Computed values

PBE0-D3(BJ) run on gas-phase reaction CoCp(C2Me2)(CO) → CoCp(C2Me2) + CO, C2Me2: 2-butyne (remark: this method missed its lab check; a ground state's spin is unsure) finished: bond dissociation enthalpy at 298 K = 83.3 kJ/mol, molar reaction entropy Δ_rS_m at 298 K and 1 bar = 178 J/(mol K)
ωB97M(2)//PBE0-D3(BJ) run on gas-phase reaction SiF3(NEt2) → SiF3 + NEt2 (remark: not checked against measurements) finished: bond dissociation enthalpy at 298 K = 441.3 kJ/mol
r2SCAN-D4//PBE0-D3(BJ) run on gas-phase reaction Zn(NMe2)2 → Zn(NMe2) + NMe2 (remark: not checked against measurements) finished: bond dissociation enthalpy at 298 K = 262.4 kJ/mol
ωB97M-V//PBE0-D3(BJ) run on gas-phase reaction Ga(OAc)3 → Ga(OAc)2 + OAc (remark: not checked against measurements) finished: bond dissociation enthalpy at 298 K = 453.7 kJ/mol, ΔGr at 298 K and 1 bar = 394 kJ/mol, ΔGr at 500 K and 1 bar = 352 kJ/mol, ΔGr at 700 K and 1 bar = 311 kJ/mol
ωB97M-V//PBE0-D3(BJ) run on gas-phase reaction B(NH2)(NMe2)2 → B(NMe2)2 + NH2 (remark: not checked against measurements) finished: bond dissociation enthalpy at 298 K = 523.5 kJ/mol, ΔGr at 298 K and 1 bar = 472 kJ/mol, ΔGr at 500 K and 1 bar = 437 kJ/mol, ΔGr at 700 K and 1 bar = 402 kJ/mol
PBE0-D3(BJ) run on the gas-phase reaction MoO2Cl2(NMe3) → MoO2Cl2 + NMe3 (remark: this method missed its lab check) finished: bond dissociation enthalpy at 298 K = 81.5 kJ/mol, molar reaction entropy Δ_rS_m at 298 K and 1 bar = 178 J/(mol K)
ωB97M-V//PBE0-D3(BJ) run on gas-phase reaction SiMe3(CH2tBu) → SiMe3 + CH2tBu finished: bond dissociation enthalpy at 298 K = 377.2 kJ/mol, ΔGr at 298 K and 1 bar = 318 kJ/mol, ΔGr at 500 K and 1 bar = 276 kJ/mol, ΔGr at 700 K and 1 bar = 235 kJ/mol
ωB97M(2)//PBE0-D3(BJ) run on gas-phase reaction MnCp(CO)2(PEt3) → MnCp(CO)(PEt3) + CO (remark: this method missed its lab check; the functionals disagree widely; far from the other functionals) finished: bond dissociation enthalpy at 298 K = 320.8 kJ/mol